When AlCl2F/CoAl(110) with mixed Al/Co termination is calculated with rev-vdW-DF2 (remark: some starts fell apart, so it may be short-lived), the d_min(Al–Co), adsorbate Al to surface Co is 2.35 Å, the minimum Al-Al bond length between adsorbate and surface is 2.76 Å, the d_min(Cl–Co), adsorbate Cl to surface Co is 2.37 Å, the d_min(F–Al), adsorbate F to surface Al is 1.93 Å, the maximum Al–Cl bond distance in the adsorbate is 2.31 Å and the internal Al-F bond length of the adsorbate is 1.81 Å.